Q: What does r2SCAN meta-GGA give for Ga$_{2}$HfO$_{3}$ in P2$_{1}$/c?
A: The formation energy per atom is -2.45 eV per atom.

Task: estimate the r2SCAN+rVV10 result for NiAs-type vanadium monotelluride in P6$_{3}$/mmc.
Answer: energetic preference for ferromagnetism over the lowest-lying alternative ordering -159 meV per magnetic atom

Q: What does r2SCAN meta-GGA give for a (110)-oriented surface of ZnGe(NH$_{3}$)$_{2}$(S$_{4}$)S$_{2}$ in I2$_{1}$2$_{1}$2$_{1}$?
A: The surface formation energy is 0.15 J/m2.

Q: What does r2SCAN meta-GGA give for Ag$_{2}$PdO$_{2}$ in Immm?
A: The formation energy per atom is -0.32 eV per atom.

Q: What does r2SCAN+U give for MoFeO4 in P-421m (remark: not an altermagnet)?
A: The current spin polarization along the optimal direction is 0.00 %, the maximum altermagnetic spin splitting is 0.00 eV and the average altermagnetic (AM) splitting of opposite-spin bands is 0.000 eV.

Task: estimate the r2SCAN+rVV10 result for Ni$_{2}$TeS$_{2}$ in Pbcn.
Answer: formation energy per atom -0.27 eV per atom

Task: estimate the B3LYP result for Ca3TbAlTi3O12 in Pc (remark: 4f levels left out).
Answer: calculated electronic band gap 4.68 eV

Q: What does r2SCAN+rVV10 give for HfP$_{2}$S$_{6}$ in R3?
A: The formation energy per atom is -0.79 eV per atom.

Q: What does r2SCAN meta-GGA give for a (100)-oriented surface of Ti$_{5}$VNi$_{4}$ in P4/m (remark: perhaps lowered by a distortion)?
A: The surface formation energy is 2.20 J/m2.

Q: What does r2SCAN+U give for CrRuTcO6 in R3?
A: The ρ is 5.75 g cm⁻³ and the formation energy with respect to competing phases is 126 meV atom⁻¹.

Q: What does r2SCAN meta-GGA give for Sc$_{3}$ZrN in Cm?
A: The ρ is 4.18 g cm⁻³, the formation energy with respect to competing phases is 23 meV atom⁻¹, the cohesive energy per atom is 5.37 eV per atom and the DOS(E$_{F}$) is 0.59 per eV per atom.

Q: What does r2SCAN meta-GGA give for Ir$_{2}$O$_{3}$F in P321 (remark: the magnetic order is undecided)?
A: The max. atomic moment is 0.10 μB, the μ_0M_s is 0.05 T, the abs((N_↑ − N_↓)/(N_↑ + N_↓)) at E$_{F}$ is 50 % and the energetic preference for ferromagnetism over the lowest-lying alternative ordering is 2 meV per magnetic atom.

Q: What does r2SCAN+rVV10 give for LaInSe$_{3}$ in Pnma?
A: The ρ is 6.17 g cm⁻³, the formation energy with respect to competing phases is 31 meV atom⁻¹ and the cohesive energy per atom is 4.49 eV per atom.
In experiments on LaInSe3 (hexagonal), the density is 5.78 g/cm³ (directly measured density, not X-ray).

Q: What does r2SCAN+U give for W$_{2}$O$_{5}$ (ditungsten pentoxide) in P$\bar{3}$m1?
A: The max. atomic moment is 1.21 μB, the μ_0M_s is 0.00 T and the energetic preference for ferromagnetism over the lowest-lying alternative ordering is -23.4 meV per magnetic atom.

Q: What does r2SCAN+rVV10 give for Bi7AlO6(BO3)4 in P-3 (no spin)?
A: The formation energy per atom is -1.85 eV per atom.

Q: What does r2SCAN meta-GGA give for Ti$_{5}$VCrBi in Amm2?
A: The net magnetic moment μ is 0.10 μ_B/atom.

Task: estimate the r2SCAN meta-GGA result for KNaNpO$_{3}$ in C2/m.
Answer: ρ 6.10 g cm⁻³, formation energy with respect to competing phases -21 meV atom⁻¹ and cohesive energy per atom 5.12 eV per atom

Task: estimate the r2SCAN+rVV10 result for PSe2 in P21.
Answer: B$_{0}$ 15 GPa

Task: estimate the r2SCAN meta-GGA result for Sc2B in Pmmm (remark: the magnetic order is undecided).
Answer: net magnetic moment μ 0.13 μ_B/atom

Task: estimate the r2SCAN meta-GGA result for the (101) surface of Mn(N2H4)(SO4) in Pccn.
Answer: IP 5.72 eV

Task: estimate the HSE06 hybrid DFT result for NaAg$_{2}$F$_{6}$ in C2/c.
Answer: calculated electronic band gap 1.27 eV

Q: What does optB86b-vdW give for SbI5Cl4 in P1?
A: The chain binding energy is 110 meV/Å and the E$_{chain}$ − E$_{bulk}$ per unit length (free chain vs. most stable solid) is 130 meV/Å.

Q: What does r2SCAN+rVV10 give for GaP3N6 in P43212?
A: The average volume per atom is 10.6 Å³ per atom.

Q: What does r2SCAN meta-GGA give for BaPd3Si5 in Amm2?
A: The ρ is 5.85 g cm⁻³, the formation energy with respect to competing phases is 206 meV atom⁻¹, the cohesive energy per atom is 4.52 eV per atom and the DOS(E$_{F}$) is 0.46 per eV per atom.